Simulation summary

1. Ni2PdPtFe2 [#123], (101) surface, 7.7 Å thick layer: DFT (LDA) magnetization M 1.31 μB per atom
2. GaAl2S3 [#12]: DFT (r2SCAN) conduction-band effective mass 0.78 m0
3. In2ZnS2Se2 [#1], P substitutional on S (P(S)) (site 2 of 2), 1 out of 10: DFT (LDA) (remark: doubtful: it includes the strain energy of another functional's geometry) substitution energy E_sub 2.27 eV
4. wurtzite-derived Mg2SbN3, (110) surface, 15.4 Å thick layer: DFT (PBEsol) EA 4.30 eV
5. SnAg2BeTe4 [#82]: hybrid DFT (HSE06) ρ 5.853 g/cm^3, mean distance to the closest neighbouring atom 2.580 angstrom, lattice parameter a 6.348 angstrom, c-axis length 12.02 angstrom, average nearest-neighbor distance for tellurium atoms 2.451 angstrom
6. CoNb4As [#124], neutral Co-on-Nb antisite (Co(Nb)), cell size N_atoms = 24: r2SCAN+rVV10 electronic DOS in a window of about ±0.4 eV centered on the Fermi energy 0.791 states/eV per atom
7. AuRu2Ti3 [#123], neutral Au monovacancy (V(Au)), cell size N_atoms = 24: TM electronic DOS in a window of about ±0.4 eV centered on the Fermi energy 0.737 states/eV per atom
8. Lu3La5Si8O28 [#1]: DFT (PBEsol) mean atomic volume 12.9 Å³/atom